Simulation summary

compound  symmetry  method  result
monoclinic Rb2N2Te  C2/c, No. 15  r2SCAN+rVV10  electron density-of-states effective mass 2.9 m₀; effective density of states at the conduction band edge at 300 K 1.2e+20 per cm³; CB1–CB2 separation 0.00 eV; m_h 2.5 m₀; density-of-states mass m_d* for holes 7.3 m₀; effective density of states for holes at T = 300 K 5e+20 per cm³
rhombohedral Y2MgVO6 (yttrium magnesium vanadium oxide)  R-3, No. 148  r2SCAN+U shifted to the HSE06 gap  n(0) 2.09; clamped-ion dielectric permittivity ε(∞) 4.38; index of refraction at 589 nm 2.17; double refraction at long wavelengths 0.023; birefringence at 589 nm 0.003; V-number 13
tetragonal Hf2MnZn intermetallic  P4/mmm, No. 123  DFT-r2SCAN  net spin moment 0.00 μB per atom
Cs3Sc2US6  C2/m  r2SCAN+rVV10  calculated E_g 0.00 eV
tetragonal Ba3SnS5 (barium tin sulfide)  I4/mcm, No. 140  r2SCAN+rVV10  shear modulus 24.9 GPa; Young modulus 62.2 GPa; Poisson's ratio ν 0.25; ρ 4.51 g/cc; hydrostatic bulk modulus 40.8 GPa; elastic anisotropy (universal index) 0.45
Cs3RuF7  P4/mbm  DFT-r2SCAN  m_e* in the ab plane 33 m₀; c-axis electron effective mass 16 m₀
orthorhombic FeGeO  Amm2, No. 38  DFT-r2SCAN  logarithmic volume derivative of the magnetic moment 0.40; hydrostatic bulk modulus 94.2 GPa
rhombohedral Na3MnIn3Cl8 (sodium manganese indium chloride)  R-3m, No. 166  r2SCAN+U+rVV10  net spin moment 0.00 μB per atom